Calculated properties

With r2SCAN, against HSE06's band edges, we obtain for the point defect B_{Si} in Be2AlGeSiN5 (Cc) an acceptor ionization energy of 1.01 eV and a depth ΔE of the deepest defect level from the closer of E_c and E_v of 1.01 eV.
Calculations on Tl on Pb's site in RaPbS2 (P21/c) with r2SCAN, against HSE06's band edges yield an acceptor ionization energy of 0.77 eV, a depth ΔE of the deepest defect level from the closer of E_c and E_v of 0.77 eV, a peak position of the acceptor luminescence band of 0.95 eV and a classical barrier for nonradiative carrier capture of 0.31 eV.
Calculations on the point defect Si_{P} in InAl2AsP2 (Cmc21) with r2SCAN+rVV10, against HSE06's band edges yield an acceptor ionization energy of 0.26 eV, a depth ΔE of the deepest defect level from the closer of E_c and E_v of 0.26 eV, a peak position of the acceptor luminescence band of 1.87 eV and a classical barrier for nonradiative carrier capture of 5.40 eV.
Calculations on the point defect H_{i} in Ca3PbO (P63/mmc) with a hydrogen-like model (on r2SCAN's band mass) (remark: a hydrogen-like estimate) yield an acceptor ionization energy of 0.00 eV and a depth ΔE of the deepest defect level from the closer of E_c and E_v of 0.00 eV.
Calculations on the point defect H_{i} in GaWO4F (C2/c) with r2SCAN, against HSE06's band edges yield an acceptor ionization energy of 4.62 eV and an E_f(H_i⁺) at the VBM referenced to H2(g) of -2.62 eV.
With r2SCAN, against HSE06's band edges, we obtain for the point defect B_{C} in Rb2ScAl9C2Se12 (P-4m2) an acceptor ionization energy of 0.61 eV and a depth ΔE of the deepest defect level from the closer of E_c and E_v of 0.61 eV.
With r2SCAN, against HSE06's band edges, we obtain for the point defect Mg_{Ga} in famatinite-type InGa3N4 an acceptor ionization energy of 0.22 eV and a depth ΔE of the deepest defect level from the closer of E_c and E_v of 0.22 eV.
Calculations on the point defect Be_{B} in CaGe(BO3)2 (R-3) with r2SCAN, against HSE06's band edges yield an acceptor ionization energy of 2.03 eV and a depth ΔE of the deepest defect level from the closer of E_c and E_v of 2.03 eV.
Calculations on the point defect Be_{Al} in ZnAlNS (Pca21) with a hydrogen-like model (on r2SCAN's band mass) (remark: a hydrogen-like estimate) yield an acceptor ionization energy of 0.12 eV and a depth ΔE of the deepest defect level from the closer of E_c and E_v of 0.12 eV.
Calculations on interstitial H in Mg7SnTe8 (F-43m) with r2SCAN, against HSE06's band edges yield an acceptor ionization energy of 0.38 eV, a depth ΔE of the deepest defect level from the closer of E_c and E_v of 0.38 eV and a ΔE_form(H_i, q = +1) at the VBM of 1.45 eV.
With r2SCAN, against HSE06's band edges, we obtain for the point defect V_{O} in dibarium titanate (P21/c) an acceptor ionization energy of 5.30 eV and a depth ΔE of the deepest defect level from the closer of E_c and E_v of 2.30 eV.
Calculations on the point defect N_{O} in Cu7GaAl6O14 (R-3) with r2SCAN, against HSE06's band edges yield an acceptor ionization energy of 0.69 eV, a depth ΔE of the deepest defect level from the closer of E_c and E_v of 0.69 eV, a peak position of the acceptor luminescence band of 2.49 eV and a classical barrier for nonradiative carrier capture of 9.22 eV.
Calculations on As on Se's site in Cu2Zn5BeAl2Se4S6 (C222) with r2SCAN, against HSE06's band edges yield an acceptor ionization energy of 0.45 eV, a depth ΔE of the deepest defect level from the closer of E_c and E_v of 0.45 eV, a peak position of the acceptor luminescence band of 2.21 eV and a classical barrier for nonradiative carrier capture of 4.43 eV.
With r2SCAN+rVV10, against HSE06's band edges, we obtain for the point defect Ag_{Cd} in Cs2Mg2CdS4 (Ibam) an acceptor ionization energy of 1.56 eV, a depth ΔE of the deepest defect level from the closer of E_c and E_v of 1.56 eV, a peak position of the acceptor luminescence band of 1.79 eV and a classical barrier for nonradiative carrier capture of 1.54 eV.
With r2SCAN+rVV10, against HSE06's band edges, we obtain for the point defect Pb_{Bi} in Bi3SeBr7 (P3m1) an acceptor ionization energy of 0.95 eV, a depth ΔE of the deepest defect level from the closer of E_c and E_v of 0.95 eV, a peak position of the acceptor luminescence band of 1.36 eV and a classical barrier for nonradiative carrier capture of 0.79 eV.
With r2SCAN, against HSE06's band edges, we obtain for the point defect Na_{Be} in LiBe2InSe4 (I-4) an acceptor ionization energy of 0.88 eV, a depth ΔE of the deepest defect level from the closer of E_c and E_v of 0.88 eV, a peak position of the acceptor luminescence band of 1.45 eV and a classical barrier for nonradiative carrier capture of 1.30 eV.
With r2SCAN+rVV10, against HSE06's band edges, we obtain for the point defect V_{Ag} in CsAgSiTe3 (C2/m) an acceptor ionization energy of 0.54 eV and a depth ΔE of the deepest defect level from the closer of E_c and E_v of 0.54 eV.
With r2SCAN, against HSE06's band edges, we obtain for the point defect Li_{Be} in hexagonal triberyllium dinitride (remark: with a trapped carrier that spread in a larger cell) an acceptor ionization energy of 0.35 eV and a depth ΔE of the deepest defect level from the closer of E_c and E_v of 0.35 eV.
Calculations on Cr on Sc's site in Sc2O2Se (P21/m) with r2SCAN, against HSE06's band edges yield an acceptor ionization energy of 1.81 eV and a depth ΔE of the deepest defect level from the closer of E_c and E_v of 1.19 eV.
Calculations on the point defect V_{K} in potassium tin tribromide (Pnma) with a hydrogen-like model (on r2SCAN's band mass) (remark: a hydrogen-like estimate) yield an acceptor ionization energy of 0.00 eV and a depth ΔE of the deepest defect level from the closer of E_c and E_v of 0.00 eV.
With r2SCAN+rVV10, against HSE06's band edges, we obtain for the point defect Li_{Mg} in Cs4Mg3Cd3Te8 (I222) an acceptor ionization energy of 0.71 eV and a depth ΔE of the deepest defect level from the closer of E_c and E_v of 0.71 eV.
Calculations on Si on Te's site in GaAlTe2 (Cm) with r2SCAN+rVV10, against HSE06's band edges yield an acceptor ionization energy of 0.85 eV and a depth ΔE of the deepest defect level from the closer of E_c and E_v of 0.85 eV.
With r2SCAN, against HSE06's band edges, we obtain for the point defect Be_{B} in calcite-type scandium orthoborate an acceptor ionization energy of 1.42 eV and a depth ΔE of the deepest defect level from the closer of E_c and E_v of 1.42 eV.
Calculations on the point defect B_{C} in magnesium carbodiimide (R-3m) with r2SCAN+rVV10, against HSE06's band edges yield an acceptor ionization energy of 1.47 eV, a depth ΔE of the deepest defect level from the closer of E_c and E_v of 1.47 eV, a peak position of the acceptor luminescence band of 2.76 eV and a classical barrier for nonradiative carrier capture of 2.34 eV.